First-principles data

| crystal | symmetry | case | method | remark | E$_{b}$ of interstitial O to the vacancy (no ZPE, E$_{b}$ > 0 for attraction) [eV] | interstitial O–vacancy binding energy including zero-point energy (positive = attractive) [eV] |
|---|---|---|---|---|---|---|
| orthorhombic nickel monosilicide | Pnma | O trapped at a vacancy of Si, O next to 1 Si and 3 Ni | DFT (r2SCAN) | not checked against measurements | 1.09 | 1.11 |